- CuMgSc in P-62m, hexagonal: r²SCAN electrons per atom (filled shells, Sc 3d) 2.0, band centre from the Fermi level (filled shells, Sc 3d) -1.42 eV, electrons per atom (filled shells, Cu 3d) 9.8, band centre from the Fermi level (filled shells, Cu 3d) -3.27 eV
- WNb14Sb in Cmmm, orthorhombic: r²SCAN electrons per atom (filled shells, Nb 4d) 4.3, band centre from the Fermi level (filled shells, Nb 4d) -1.74 eV, electrons per atom (filled shells, W 5d) 4.9, band centre from the Fermi level (filled shells, W 5d) -2.02 eV, electrons per atom (filled shells, Sb 5s) 1.4, band centre from the Fermi level (filled shells, Sb 5s) -10.92 eV
- W3Nb3Ta2 in Immm, orthorhombic: r²SCAN bulk modulus 227 GPa
- NiRaH4 in Cmcm, orthorhombic: r²SCAN nearest neighbours (Ni–H) 1.60 Å, nearest neighbours (Ra–H) 2.81 Å
- SrAu4Al8Si in P4mm: r²SCAN bulk modulus 103 GPa
- Mn2PbBr6 in C2/m, monoclinic: r2SCAN+U+rVV10 Neel temperature 7.0 K, mean field temperature 14 K, Curie Weiss temperature 9.8 K, magnon bandwidth 2.1 meV, fastest magnon speed 0.27 km/s, slowest magnon speed 0.02 km/s
- BiCoSc4 in C2/c, monoclinic: r²SCAN formation energy -0.4 eV per atom
- K3Pu2ZrTe6 in C2/m: r2SCAN+rVV10 field gradient Vzz (Zr) 3.34 ×10²¹ V/m², field gradient's asymmetry (Zr) 0.79, quadrupole coupling size (Zr) 14.2 MHz, highest NQR line (Zr) 3.89 MHz
- PrH2I in R-3m: r2SCAN+rVV10 volume 20 Å³ per atom
- GaIrYLa in Amm2, orthorhombic: r²SCAN mean Bader charge (La) 1.29 e, mean Bader charge (Y) 1.61 e, mean Bader charge (Ir) -1.97 e, mean Bader charge (Ga) -0.92 e
- PtFe4Ta in F-43m, cubic: r²SCAN (remark: metallic, and in good metals electrons carry most of the heat) bulk over shear modulus 2.03, longitudinal sound speed 5.29 km/s, transverse sound speed 2.88 km/s, mean sound speed 3.22 km/s, Debye temperature 407 K, minimum lattice thermal conductivity 1.1 W/(m K)
- ZnAu5Sb in P4/mmm, tetragonal: r²SCAN mean Bader charge (Au) -0.26 e, mean Bader charge (Zn) 0.72 e, mean Bader charge (Sb) 0.59 e
- FeCs3O3 in P21/c, monoclinic: r2SCAN+U field gradient Vzz (Fe) 8.25 ×10²¹ V/m², field gradient's asymmetry (Fe) 0.25
- C7H7N5O3 in P-1, triclinic: r2SCAN+rVV10 formation energy -0.3 eV per atom
- Co4Rh in I4/m: r²SCAN states at the Fermi level per eV per atom of its element (Co 3d) 0.67, states at the Fermi level per eV per atom of its element (Rh 4d) 0.59
- Mo2W3Ta3 in Immm, orthorhombic: r²SCAN shear modulus 108 GPa, Young's modulus 285 GPa, Poisson ratio 0.32, density 16.2 g/cm³, hydrostatic bulk modulus 264 GPa, universal anisotropy index 0.21
- VNb3Mn2O12 in Pc, monoclinic: HSE calculated band gap 2.2 eV
- HgNaIF2 in P21/m, monoclinic: r²SCAN r2SCAN gap without the coupling 2.12 eV
- ZnCu8Ni2 in C2/m, monoclinic: r²SCAN interband ε2 (3 eV) 9.0, interband ε2 (5 eV) 7.9
- In2ZnAg in Amm2, orthorhombic: r²SCAN width of hyperbolic range 0.00 eV, mean interband ε2 from 800 to 2500 nm 60
- Bi2In2Au3 in C2/m, monoclinic: r2SCAN+rVV10 nearest neighbours (Au–Au) 2.81 Å, nearest neighbours (Au–In) 2.81 Å, nearest neighbours (Au–Bi) 2.85 Å
- CaFe2Se4O12 in P1, triclinic: r2SCAN+U nearest neighbours (Se–O) 1.69 Å, nearest neighbours (Fe–O) 1.97 Å, nearest neighbours (Ca–O) 2.38 Å
- TiCaLi2O4 in I-42m, tetragonal: r²SCAN energy above hull 25 meV/atom, cohesive energy 5.59 eV/atom, density 3.10 g/cm³
- Tl2MoOF5 in I4mm: r2SCAN+U+rVV10 effective density of valence states at 300 K 1.4e+21 per cm³, distance to the next valence band of its spin 1.08 eV, distance to the valence top of the other spin 1.09 eV